With LAK on r2SCAN geometries, we obtain for an O atom (bonded to 2 In, 1 Ga and 1 Zn; 2.69 Å from the defect) at an O vacancy (charge 0; the missing O was bonded to 2 In and 2 Zn; nearest metals In at 2.1 Å, In at 2.1 Å, Zn at 2.5 Å, Zn at 2.6 Å and Ga at 3.7 Å) in reduced-density amorphous InGaZnO4 (ρ = 5.24 g cm⁻³) (remark: such values missed their lab check; a learned potential made the glass; includes a lasting rearrangement of the glass) a quadrupole coupling C_Q of ¹⁷O of 2.87 MHz.